Simulation summary

rev-vdW-DF2 gives CH2CHCH2 adsorbed on Si-terminated PtSi(011) (axes b < a < c) precovered with 12.7 Pt per nm² (1.58 nm² cell) (remark: the surface itself rearranges; the layer rearranges into a lower form than its reference; the layer has a lower arrangement that the search missed; the layer is metastable) a net Bader charge of the adsorbate of 0.00 e, a ΔΦ_ads of -0.47 eV and a top harmonic vibrational frequency of the adsorbed species of 3039 cm-1.

r2SCAN+rVV10 predicts that Ba,Ta co-doped antipolar orthorhombic Pbca Hf0.5Zr0.5O2 with 6.25% Ba and 12.5% Ta on the cation sites (fully relaxed Hf13Zr13Ta4Ba2O64 supercell, one special quasi-random structure) has a unit-cell volume per cation site of 33.89 Å^3.

HSE06 gives substitutional titanium on the zirconium site paired with an oxygen vacancy (Ti_Zr–V_O) in monoclinic ZrO2 [P21/c] (charge 0, spin 1, on the O site with 3 Zr at a mean 2.09 Å, about C1 symmetry, nucleus: O with 4 Zr at 2.13 to 2.36 Å, 4.38 Å from the atom with the most spin) a spin-up minus spin-down p occupation in the atom's PAW sphere of 0.009 electrons.

PBEsol ΔSCF on r2SCAN+rVV10 geometries predicts that a surface Ti atom (bonded to 8 Si, and to S of the adsorbate; level with the adsorbate-free surface's top heavy atom) beside reacted SO2 (split into 2 × O (on Si and Ti) and S (on Si and Ti)) on bare C54-TiSi2(001) (coverage 0.64 per nm²) (remark: its lab check passed, but had no case like this; the thin slab distorts; the surface is metastable, as it has a lower form; its calibration, in a metal, may not carry over; other products may be lower) has a Ti 2p3/2 core-level binding energy relative to E_F (calibrated against one experimental peak) of 453.92 eV.

r²SCAN gives substitutional antimony on the yttrium site (Sb_Y) in C-type Y2O3 (Y site in a shell of 6 O, mean radius 2.28 Å, charge states 0 and -1 with net moments of 0 μB and 1 μB respectively, the 0 state being metastable) (remark: one charge is never the lowest (negative U); this method missed its lab check) an acceptor ionization energy (0/−1) of 3.80 eV and a trap depth E_c − E_t (0/−1) of 0.87 eV.

r2SCAN-D4//ωB97X-D3(BJ) predicts that the gas-phase ion-pair formation e⁻ + Hf(vinyl)(NMe2)3 → Hf(NMe2)3⁺ + C2H3⁻ + e⁻ (remark: not checked against measurements) has a thermodynamic threshold (T = 0 K) of 8.42 eV.

r²SCAN predicts that interstitial hydrogen in amorphous indium zinc oxide (In:Zn = 2:1) (E_F at the CBM, referenced to ½H2) (remark: a learned potential made the glass; the activation energy is too high, to judge by measurements) has a standard deviation over samples of the minimum E_form plus long-range migration barrier, charge state +1 of 0.07 eV.

r²SCAN predicts that substitutional palladium on the indium site (Pd_In) in bixbyite In2O3 [Ia-3] (6-fold O-coordinated In site, mean distance 2.18 Å, total magnetic moment 0 μB for q = +1 and 1 μB for q = 0) (remark: one charge would lose its carrier to a band; from an extrapolated curve; such values missed their lab check) has a ΔE_rel at q = 0, initial geometry q = +1 of 0.97 eV and a S (q = 0, from the q = +1 geometry) of 24.

rev-vdW-DF2 gives the band of the Ge-O stretch of OH bonded to Ge (2 modes per cell) at the reacting site after the step O-H* + Hf(NEtMe)4 → O-Hf(NEtMe)3* + HNEtMe on Ge(100)-(2×1):H,OH (one of each per dimer, OH at the same end of every dimer in a row) (1.3 nm² supercell) (remark: the product may have lower forms) a mean bond distance of the stretching bonds of 1.827 Å.

ωB97M-V/SMD//B3LYP-D4 with no outer waters predicts that the aqueous conversion of [Fe(C2O4)(OH)(H2O)3]⁻ (octahedral, quintet, ligand bound by 2 carboxyl O) to [Fe(C2O4)(OH)(H2O)2]⁻ (trigonal bipyramidal, quintet, ligand bound by 2 carboxyl O) (balanced by liquid water; ligand, in any protonation state: oxalate) (remark: not checked against measurements) has a change in standard Gibbs free energy at 25 °C of -2.7 kJ/mol.

binary-encounter-Bethe (BEB) theory on Hartree-Fock orbitals with an ωB97M-V threshold gives gaseous InH2(SMe) (name: dihydrido(methanethiolato)indium) (remark: this method missed its lab check) a maximum of the total ionization cross section σ_ion(E) for electron collisions of 11.6 Å².

PBEsol gives polar orthorhombic (Pca21) HfO2 with Y on 3.12% of the cation sites and P on 3.12% of the cation sites (stress-free, one quasi-random Hf30YPO64 cell, uniform polarization reversal with the polar and spacer layers swapping roles) (remark: not checked against measurements; another path to the same state is lower) a ferroelectric switching barrier of 89.4 meV per formula unit.

harmonic transition-state theory on r2SCAN+rVV10//rev-vdW-DF2 predicts that the reaction SiH3CH3* → CH3* + SiH3* on Si-terminated MnP-type RhSi(011) (axes b < a < c) precovered with 20.2 Rh per nm² (1.58 nm² surface supercell) (remark: the same calculation in rev-vdW-DF2 missed its lab check on clean surfaces' barriers; it may split as it lands; the path may rise further; only an estimate, as no saddle converged; further bonds break past the saddle) has a log10 of the forward rate coefficient in s⁻¹ at 200 °C of 12.2, a log10 of the forward rate coefficient in s⁻¹ at 300 °C of 12.3 and a log10 of the forward rate coefficient in s⁻¹ at 400 °C of 12.3.

ωB97M-V//r2SCAN+rVV10 predicts that BCl3 adsorbed on tetragonal SrTiO3(001) with a hydroxylated SrO termination carrying 3.3 OH shared between two Sr atoms and 3.3 lattice OH per square nanometre (not dissociated, surface concentration 0.83E14 cm-2) (remark: not checked against measurements; the real surface's reconstruction is left out; the surface is metastable, as it has a lower form; at best metastable, as a reacted form is lower in r2SCAN+rVV10; a bond of the surface opens) has an adsorption energy E_ads (negative = exothermic) of -3.32 eV.

r²SCAN predicts that the recoil ejection of OH from the surface of hydroxylated α-Al2O3(0001), with 5.1 terminal OH and 5.1 bridging OH per nm² (kick along the outward normal to the group OH as a whole, which has 1 O-Al bond to the surface and whose O lies 0.61 Å below the highest atom, 1.37 nm² cell at 0 K) (remark: on a coarse k-mesh that may miss the band edges) has a calculated slab E_g before the momentum kick of 5.79 eV.

optB86b-vdW on r2SCAN geometries gives solute Be atoms in hexagonal Ru [P63/mmc] (remark: the same calculation in r2SCAN missed its lab check on differences between solutes) an equilibrium activation enthalpy of vacancy-assisted diffusion, with its most stable site as the zero of energy of 4.33 eV.